Calculated properties

According to HSE06 + SOC, electrons in RbCaAs (P4/nmm) has a highest power factor over relaxation time (300 K) of 2.0 ×10¹⁰ W/(m K² s), a highest power factor over relaxation time (600 K) of 5.5 ×10¹⁰ W/(m K² s) and a highest power factor over relaxation time (900 K) of 13 ×10¹⁰ W/(m K² s).
At the r2SCAN + SOC level, electrons in C20H12FeN8Pt (P-1) (remark: The undoped crystal's own electrons and holes change the coefficient by 10 μV/K or more up to 10¹⁸ per cm³ at 900 K, and the second set's often at heavier doping and lower temperature too. Those values hang on the gap, and on giving electrons and holes the same relaxation time. r2SCAN usually makes a gap too narrow. HSE06 gives these bands a gap of 2.79 eV; The electrons are so heavy that they may hop rather than move in bands, which the calculation assumes) shows a highest power factor over relaxation time (300 K) of 2.1 ×10¹⁰ W/(m K² s), a highest power factor over relaxation time (600 K) of 1.3 ×10¹⁰ W/(m K² s) and a highest power factor over relaxation time (900 K) of 1.0 ×10¹⁰ W/(m K² s).
According to r2SCAN + SOC, electrons in HgPdP2O7 (C2/c) has a highest power factor over relaxation time (300 K) of 10 ×10¹⁰ W/(m K² s), a highest power factor over relaxation time (600 K) of 17 ×10¹⁰ W/(m K² s) and a highest power factor over relaxation time (900 K) of 18 ×10¹⁰ W/(m K² s).
According to HSE06 + SOC, conduction electrons in As2Li4O7 (P-1) has a highest power factor over relaxation time (300 K) of 3.2 ×10¹⁰ W/(m K² s), a highest power factor over relaxation time (600 K) of 8.8 ×10¹⁰ W/(m K² s) and a highest power factor over relaxation time (900 K) of 16 ×10¹⁰ W/(m K² s).
At the HSE06 + SOC level, p-type carriers in CaSSeSn (Pmm2) shows a highest power factor over relaxation time (300 K) of 2.7 ×10¹⁰ W/(m K² s), a highest power factor over relaxation time (600 K) of 13 ×10¹⁰ W/(m K² s) and a highest power factor over relaxation time (900 K) of 32 ×10¹⁰ W/(m K² s).
According to HSE06 + SOC, electrons in MgZnTeSe (R3m) has a highest power factor over relaxation time (with a coefficient of at least 100 microvolt per K, 300 K) of 1.6 ×10¹⁰ W/(m K² s) and a highest power factor over relaxation time (with a coefficient of at least 100 microvolt per K, 600 K) of 4.5 ×10¹⁰ W/(m K² s).
According to r2SCAN + SOC, holes in Ca2InVO6 (P21/c) has a highest power factor over relaxation time (300 K) of 19 ×10¹⁰ W/(m K² s), a highest power factor over relaxation time (600 K) of 20 ×10¹⁰ W/(m K² s) and a highest power factor over relaxation time (900 K) of 20 ×10¹⁰ W/(m K² s).
According to HSE06 + SOC, holes in SnO (Cmce) has a highest power factor over relaxation time (300 K) of 16 ×10¹⁰ W/(m K² s), a highest power factor over relaxation time (600 K) of 44 ×10¹⁰ W/(m K² s) and a highest power factor over relaxation time (900 K) of 75 ×10¹⁰ W/(m K² s).